Task: estimate the r2SCAN + SOC result for CuTeSeCl (P21/c).
Answer: spin-orbit-induced spin splitting in the valence band 0.00 meV, linear-in-k valence-band spin-splitting parameter 0.00 eV Å, conduction-band spin splitting 0.00 meV and spin-splitting strength α in the conduction band 0.00 eV Å

Q: What does r2SCAN + SOC give for RbLi2PbF5 (P4/mmm)?
A: The spin-orbit-induced spin splitting in the valence band is 0.00 meV, the linear-in-k valence-band spin-splitting parameter is 0.00 eV Å, the conduction-band spin splitting is 0.00 meV and the spin-splitting strength α in the conduction band is 0.00 eV Å.

Q: What does r2SCAN + SOC give for FrIBr₂ (R3̄m, #166)?
A: The spin-orbit-induced spin splitting in the valence band is 0.00 meV, the linear-in-k valence-band spin-splitting parameter is 0.00 eV Å, the conduction-band spin splitting is 0.00 meV and the spin-splitting strength α in the conduction band is 0.00 eV Å.

Q: What does r2SCAN + SOC give for K₂Sn₃Cl₈ (C2/m, #12)?
A: The spin-orbit-induced spin splitting in the valence band is 0.00 meV, the linear-in-k valence-band spin-splitting parameter is 0.00 eV Å, the conduction-band spin splitting is 0.00 meV and the spin-splitting strength α in the conduction band is 0.00 eV Å.

Q: What does r2SCAN + SOC give for C₂₂H₃₀O₆S₂ (P1̄, #2)?
A: The spin-orbit-induced spin splitting in the valence band is 0.00 meV, the linear-in-k valence-band spin-splitting parameter is 0.00 eV Å, the conduction-band spin splitting is 0.00 meV and the spin-splitting strength α in the conduction band is 0.00 eV Å.

Task: estimate the r2SCAN + SOC result for C₈H₁₂CdN₆O₄S₂ (P2₁/c, #14).
Answer: spin-orbit-induced spin splitting in the valence band 0.00 meV, linear-in-k valence-band spin-splitting parameter 0.00 eV Å, conduction-band spin splitting 0.00 meV and spin-splitting strength α in the conduction band 0.00 eV Å

Task: estimate the r2SCAN + SOC result for LiAcSbH (P3m1, #156).
Answer: spin-orbit-induced spin splitting in the valence band 0.00 meV, conduction-band spin splitting 0.00 meV and spin-splitting strength α in the conduction band 0.11 eV Å

Task: estimate the r2SCAN + SOC result for KBiGeTe₃ (P3m1, #156).
Answer: spin-orbit-induced spin splitting in the valence band 140 meV, conduction-band spin splitting 0.00 meV and spin-splitting strength α in the conduction band 0.15 eV Å